h-BN (P63/mmc), C on N's site next to interstitial H, at the measured lattice, charge -1, spin 1/2, about C3v symmetry, nucleus: N with 3 B at 1.44 to 1.45 Å, 5.16 Å from the atom with the most spin, mean of 3 alike by r2SCAN on HSE06 geometries (remark: this charge is never the stable one) => C$_Q$(¹⁴N) -0.05 MHz, Voronoi atomic spin population ρ 0.004 electrons
GaN, substitutional Mo impurity at the Ga site (MoGa), charge +1, spin 1, about C3v symmetry, nucleus: N with 4 Ga at 1.94 to 1.95 Å, 4.98 Å from the atom with the most spin, mean of 3 alike by r2SCAN on HSE06 geometries => C$_Q$(¹⁴N) 0.17 MHz, Voronoi atomic spin population ρ 0.004 electrons